Within LAK on r2SCAN geometries, a Ga atom (bonded to 4 O; 3.67 Å from the defect) at an O vacancy holding one H (charge +1; as H on metal; the missing O was bonded to 1 In and 2 Ga; nearest metals Ga at 1.6 Å, Ga at 2.0 Å, In at 2.5 Å, Ga at 3.3 Å and Ga at 3.6 Å) in amorphous In-Ga-O with In:Ga = 1:5 (remark: such values missed their lab check; a learned potential made the glass) is found to have a quadrupole interaction constant C_Q of the ⁷¹Ga nucleus of 22.6 MHz. Within LAK on r2SCAN geometries, a Ga atom (bonded to 4 O; 3.89 Å from the defect) at interstitial H (charge +1; as a hydroxyl; nearest metals Ga at 2.3 Å, Zn at 2.3 Å, Ga at 2.6 Å, Ga at 2.7 Å and Ga at 2.8 Å) in amorphous Ga-Zn-O with Ga:Zn = 5:1 (remark: such values missed their lab check; a learned potential made the glass; includes a lasting rearrangement of the glass) is found to have a quadrupole interaction constant C_Q of the ⁷¹Ga nucleus of 15.8 MHz. Within DFT (r2SCAN), a Ga atom (with a share of the trapped electrons; neighbours O at 1.93, 1.94 and 1.96 Å; nearest metal Ga at 2.58 Å; 3.93 Å from the defect) at interstitial H (charge -1; as a hydroxyl; nearest metals Ga at 2.5 Å, Zn at 2.5 Å, Zn at 2.5 Å, Ga at 3.0 Å and Ga at 3.0 Å) in amorphous Ga-Zn-O with Ga:Zn = 2:1 (remark: such values missed their lab check; a learned potential made the glass; metals trap two of the electrons; includes a lasting rearrangement of the glass) is found to have a quadrupole interaction constant C_Q of the ⁷¹Ga nucleus of -27.6 MHz and an EFG asymmetry parameter η of 0.32. Within HSE06 on r2SCAN geometries, a Ga atom (bonded to 5 O; 2.78 Å from the defect) at interstitial H (charge +1; as a hydroxyl; nearest metals Ga at 2.4 Å, Ga at 2.4 Å, Zn at 2.4 Å, Ga at 2.8 Å and Zn at 3.1 Å) in In-Ga-Zn oxide (amorphous, 1:4:1 metal atomic ratio) (remark: such values missed their lab check; a learned potential made the glass; the sign means little, as η is near 1) is found to have a quadrupole interaction constant C_Q of the ⁷¹Ga nucleus of -11.1 MHz. Within r2SCAN with semicore states, a Ga atom (bonded to 4 O at 1.78 to 1.94 Å) in non-crystalline Ga2O3 (melt-quench model no. 5, without defects) (remark: such values missed their lab check; a learned potential made the glass; the sign means little, as η is near 1) is found to have a quadrupole interaction constant C_Q of the ⁷¹Ga nucleus of 29.6 MHz.